Calculated properties

[RPBE//r2SCAN+rVV10] hydroxylated α-cristobalite SiO2(101) with 4.9 single silanols per nm², reaction Co(CO)3(NO) → Co(CO)2(NO)* + CO (neutral ligand's displacement), 1.63 nm² simulation cell (remark: not checked against measurements): activation barrier (from the adsorbed state) = 1.44 eV, transition-state energy (relative to the separated reactants) = 1.72 eV, reverse barrier (from the adsorbed products) = 0.17 eV, overall barrier (largest rise from any state to a later one, desorption included) = 1.72 eV
[HSE06-D3(BJ)//r2SCAN+rVV10] Ge(100)-(2×1), with one H on each dimer atom, etch step (*Ge)2(*GeH)Ge• + CH3F(g) → (*Ge)2(*GeH)GeF + CH3(g) (the dangling bond taking F from CH3F), 1.28 nm² cell (remark: this method missed its lab check on barriers; semilocal DFT tends to lower or remove radicals' barriers): activation barrier (from the adsorbed state) = 1.26 eV, transition-state energy (relative to the separated reactants) = 1.06 eV, reverse barrier (from the adsorbed products) = 1.13 eV, overall barrier (largest rise from any state to a later one, desorption included) = 1.26 eV
[HSE06-D3(BJ)//r2SCAN+rVV10] β-Si3N4(0001) with 6.0 NH2 and 6.0 NH per nm², etch step (*N)2(*NH)Si(NH2) + HF(g) + H2O(g) → (*N)2(*NH)SiF + H2O(g) + NH3(g) (HF replacing NH2, with H2O as the proton's relay), 1.50 nm² cell (remark: r2SCAN+rVV10 missed its lab check on barriers; a lower path may exist): activation barrier (from the adsorbed state) = 1.31 eV, transition-state energy (relative to the separated reactants) = -0.07 eV, reverse barrier (from the adsorbed products) = 1.69 eV